First-principles data

According to PBEsol ΔSCF on r2SCAN+rVV10 geometries, a surface Ru atom (bonded to O and 9 Ru, and to Cl of the adsorbate; 1.1 Å below the adsorbate-free surface's top heavy atom; one of 2 alike) beside intact adsorbed WOCl4 on 0.25 ML O(hcp)/Ru(0001)-(2×2) (coverage = 0.99/nm2) (remark: its lab check passed, but had no case like this; at best metastable, as a reacted form is lower) has a core-level Ru 3d5/2 binding energy (from the Fermi level, calibrated to one measured line) of 280.14 eV and a core-level Ru 3d5/2 binding-energy shift (relative to the substrate's own line) of 0.14 eV.